Sr₂Au₂Al in C2/c; DFT (r2SCAN); bulk resistivity times mean free path along the axis where the product is largest 30.4 ×10⁻¹⁶ Ω m²
VRhPd in I4mm; DFT (r2SCAN); bulk resistivity times mean free path along the axis where the product is largest 20.6 ×10⁻¹⁶ Ω m²
IrSn₂ in Cmce; DFT (r2SCAN); bulk resistivity times mean free path along the axis where the product is largest 59.6 ×10⁻¹⁶ Ω m²
Zr₆WRh₅ in Immm; DFT (r2SCAN); bulk resistivity times mean free path along the axis where the product is largest 15.5 ×10⁻¹⁶ Ω m²